Simulation summary

PtTi4 (R-3m, no. 166) / DFT-PBEsol / near-Fermi-level density of states (DOS, window half-width ≈ 0.2 eV) 1.363 states/eV per atom / modulus of rigidity (Hill average) 62.78 GPa / E_Hill 165.4 GPa / single-crystal elastic constant C11 228.5 GPa / single-crystal elastic constant C12 121.6 GPa / single-crystal elastic constant C13 98.75 GPa
Zn2NbTi (P4/mmm, no. 123), under uniaxial strain of +2% in the [100] direction, other dimensions fixed / WC / near-Fermi-level density of states (DOS, window half-width ≈ 0.2 eV) 0.704 states/eV per atom / Fermi-surface average of vF 3.693 10⁵ m/s
Al2At3 (I4_1/amd, no. 141), in the unit cell of Tl2At3 / DFT (LDA) (remark: doubtful: the k-mesh, or the interpolation on it, may be too coarse) / near-Fermi-level density of states (DOS, window half-width ≈ 0.2 eV) 0.262 states/eV per atom
RuPt2Li (P4/mmm), on the lattice of RuPt2Au / DFT-HSE06 / near-Fermi-level density of states (DOS, window half-width ≈ 0.2 eV) 0.681 states/eV per atom / Fermi-surface average of vF 4.860 10⁵ m/s